Calculated properties

Calculations on a defect pair of the N self-interstitial and substitutional Y on the Al site in AlN (aluminum nitride) (most favourable atomic arrangement for each defect charge) with DD-r2SCAN (remark: not checked against measurements) yield an acceptor level (−/0) above Ev of 3.13 eV, a shift per unit pressure of the (0/-1) defect level measured from the valence band edge, ET − EV of 4 meV/GPa and a pressure coefficient of EC − ε(0/-1) of 40 meV/GPa.
With DFT-r2SCAN, we obtain for S on C's site next to interstitial N in 4H-SiC in P63mc (on the hexagonal site of C, net spin 1 μB at charge 0 and 0 μB at charge -1, in a metastable form at charge 0) (remark: one charge is never the lowest (negative U); this method missed its lab check) an acceptor level (−/0) above Ev of 1.19 eV and an acceptor level (−/0) below Ec of 1.41 eV.
With DD-RSH-CAM, we obtain for substitutional Ir on the Cd site in wurtzite cadmium sulphide in P6_3mc (remark: spin-orbit coupling matters here, and is left out; less sure for a partly filled d or f shell; a charge may not be stable) a triple donor level (2+/3+) above Ev of 0.18 eV and a triple donor level (2+/3+) below Ec of 2.63 eV.
With DFT-HSE06, we obtain for C on O's site next to W on Hf's site in monoclinic HfO2 in P21/c (in its lowest form at each charge) (remark: its two charges lie on unlike sites or axes; not checked against measurements) a double acceptor level (2−/−) above Ev of 5.00 eV, a shift per unit pressure of the (-1/-2) defect level measured from the valence band edge, ET − EV of 12 meV/GPa and a pressure coefficient of EC − ε(-1/-2) of -11 meV/GPa.
With DD-RSH-CAM, we obtain for Zr on Mg's site in Mg3CdTe4 in P-43m (an ordered alloy) (remark: spin-orbit coupling matters here, and is left out; less sure for a partly filled d or f shell) a double donor level (+/2+) above Ev of 1.27 eV, a double donor level (+/2+) below Ec of 2.09 eV, a donor level (0/+) above Ev of 2.19 eV and a donor level (0/+) below Ec of 1.17 eV.
Calculations on substitutional Re on the Hf site in ordered Hf0.5Zr0.5O2 in P2_1 (chemically ordered alloy) with G0W0 from r2SCAN + r2SCAN relaxation energies (remark: spin-orbit coupling matters here, and is left out; less sure for a partly filled d or f shell; the host's gap may be too narrow; not converged with the cell's size; not checked against measurements) yield a triple donor level (2+/3+) above Ev of 1.57 eV.
Calculations on a substitutional Mo impurity in cubic diamond (carbon) (most favourable atomic arrangement for each defect charge) with DFT-HSE06 yield an acceptor level (−/0) above Ev of 4.04 eV, a shift per unit pressure of the (0/-1) defect level measured from the valence band edge, ET − EV of 1 meV/GPa and a pressure coefficient of EC − ε(0/-1) of 4 meV/GPa.
With DD-RSH-CAM, we obtain for the Mo interstitial in ordered Mg0.25Zn0.75Se in P-43m (chemically ordered alloy) (remark: a lower state may be missing; less sure for a partly filled d or f shell; this method missed its lab check) a triple donor level (2+/3+) above Ev of 1.09 eV, a triple donor level (2+/3+) below Ec of 2.28 eV, a double donor level (+/2+) above Ev of 1.96 eV, a double donor level (+/2+) below Ec of 1.41 eV, a donor level (0/+) above Ev of 2.84 eV and a donor level (0/+) below Ec of 0.53 eV.
Calculations on Rh on Li's site in ferroelectric LiTaO3 in R3c with DD-RSH-CAM (remark: less sure for a partly filled d or f shell; an unsure finite-size correction) yield a transition level (3+/5+) above Ev of 1.44 eV and a transition level (3+/5+) below Ec of 5.10 eV.
With DFT-HSE06, we obtain for a defect pair of substitutional La on the Al site and substitutional Ca on the Al site in α-aluminum oxide in R-3c (most favourable atomic arrangement for each defect charge) (remark: not checked against measurements) an acceptor level (−/0) above Ev of 1.55 eV, a shift per unit pressure of the (0/-1) defect level measured from the valence band edge, ET − EV of 6 meV/GPa and a pressure coefficient of EC − ε(0/-1) of 45 meV/GPa.
Calculations on interstitial Rh in amorphous Ge2As3Se5 (mean over the most stable site of each cell) with PBEsol on r2SCAN geometries (remark: not checked against measurements; a learned potential made the glass; the guest binds to a flaw of the glass in some cells; inside a band) yield a transition level (+/3+) above Ev of -0.13 eV.
Calculations on Cr on Zn's site in MgZnSe2 in P-4m2 (an ordered alloy) with r2SCAN+rVV10 with HSE06 band edges (remark: less sure for a partly filled d or f shell; a charge may not be stable; the host's gap may be too narrow; this method missed its lab check) yield a double donor level (+/2+) above Ev of 0.12 eV and a double donor level (+/2+) below Ec of 2.82 eV.
With DD-r2SCAN, we obtain for a defect pair of substitutional N on the O site and substitutional Ga on the Si site in α-quartz silica in P3_221 (most favourable atomic arrangement for each defect charge) (remark: its two charges lie on unlike sites or axes; not checked against measurements) a donor level (0/+) above Ev of 3.09 eV.
With dielectric-dependent range-separated hybrid r2SCAN, we obtain for an adatom of Ni on free-standing monolayer WS2 (2H) under 2% biaxial compression (remark: a charge is only barely stable; such values missed their lab check) an acceptor level (−/0) above Ev of 3.01 eV, an acceptor level (−/0) below Ec of 0.12 eV and a defect level ε(0/-1) with respect to the vacuum level of -3.35 eV.
With DD-PBE0 on r2SCAN geometries, we obtain for amorphous SiOCN with 11% H and one added Ni atom (mean over the most stable site of each cell) (remark: not checked against measurements; the glass is a bond-switching model; this method may prefer other sites) an acceptor level (−/0) above Ev of 4.98 eV.
With r2SCAN+rVV10 with HSE06 band edges, we obtain for substitutional Si on the Se site in orthorhombic germanium selenide (remark: a charge may not be stable) a transition level (0/2+) above Ev of 0.20 eV and a transition level (0/2+) below Ec of 1.15 eV.
Calculations on a defect pair of an As vacancy defect and substitutional Se on the As site in GaAs (gallium arsenide) (spin magnetic moments of 1 and 0 μB in charge states -1 and -2, respectively, metastable in charge state -1) with HISS (remark: one charge is never the lowest (negative U); the same atoms are lower as another defect; it has rearranged away from the named sites; this method missed its lab check) yield a double acceptor level (2−/−) above Ev of 0.69 eV and a double acceptor level (2−/−) below Ec of 1.02 eV.
Calculations on a defect pair of a monovacancy and a substitutional Sb impurity in Ge (germanium) (most favourable atomic arrangement for each defect charge) with DD-r2SCAN (remark: the spin is unsure) yield a double acceptor level (2−/−) above Ev of 0.39 eV, a shift per unit pressure of the (-1/-2) defect level measured from the valence band edge, ET − EV of -2 meV/GPa and a pressure coefficient of EC − ε(-1/-2) of 50 meV/GPa.
Calculations on an adatom of Se on free-standing monolayer 1T-ZrSe2 with dielectric-dependent range-separated hybrid r2SCAN (remark: one charge is never the lowest in HSE06 (negative U); such values missed their lab check) yield a double acceptor level (2−/−) above Ev of 1.45 eV and a double acceptor level (2−/−) below Ec of 0.38 eV.
With DD-r2SCAN, we obtain for a defect pair of a substitutional Te impurity and a substitutional Se impurity in Si (silicon) (μ_tot(q = +2) = 0 μB, μ_tot(q = +1) = 1 μB) a double donor level (+/2+) above Ev of 0.69 eV and a double donor level (+/2+) below Ec of 0.45 eV.
Calculations on In on Si's site in free-standing monolayer WSi2N4 with DFT-HSE06 (remark: a shallow level, mostly set by the cell's size; depends on the cell's size; such values missed their lab check) yield an acceptor level (−/0) above Ev of 0.48 eV, an acceptor level (−/0) below Ec of 2.16 eV and a defect level ε(0/-1) with respect to the vacuum level of -5.00 eV.
With DD-r2SCAN, we obtain for a defect pair of a Ga vacancy defect and substitutional Ca on the Ga site in GaN (gallium nitride) (spin magnetic moments of 1 and 2 μB in charge states -1 and -2, respectively, metastable in charge state -1) (remark: may be a broken-symmetry spin state; one charge is never the lowest (negative U); the pair isn't bound at some charges) a double acceptor level (2−/−) above Ev of 1.93 eV and a double acceptor level (2−/−) below Ec of 1.76 eV.
With DFT-HSE06, we obtain for a defect pair of substitutional P on the Si site and substitutional P on the Si site in β-silicon nitride (spin magnetic moments of 1 and 0 μB in charge states +1 and 0, respectively, metastable in charge state 0) (remark: one charge is never the lowest (negative U)) a donor level (0/+) above Ev of 3.00 eV and a donor level (0/+) below Ec of 2.77 eV.
Calculations on the Cr interstitial in CaF2 (calcium fluoride) in Fm-3m with DD-RSH-CAM (remark: a lower state may be missing; less sure for a partly filled d or f shell; the carriers may be the host's own; a charge may not be stable; the host's gap may be too wide; this method missed its lab check) yield a transition level (3+/4+) above Ev of 1.28 eV and a transition level (3+/4+) below Ec of 12.06 eV.